Calculated properties

oxygen interstitial defect in a-In-Zn-O, In/Zn = 1/1, at a site where it rests at charge 0 as a peroxide ion, with O bonded to Zn at 1.98 Å, Zn at 2.10 Å, In at 2.62 Å, and O bonded to Zn at 2.03 Å, In at 2.11 Å, Fermi level at the conduction band minimum, against ½O2 by HSE06 (remark: a learned potential made the glass; not checked against measurements, and a related check on crystals missed; one site in one model) -> formation energy in charge state 0 0.93 eV, formation energy in charge state -2 -0.04 eV
Σ15 (5-12)[11-2] symmetric tilt grain boundary in bcc Fe by r²SCAN (remark: r2SCAN probably overstates its magnetism) -> r_max of interstitial sites (site centre to nearest nucleus) 1.88 angstrom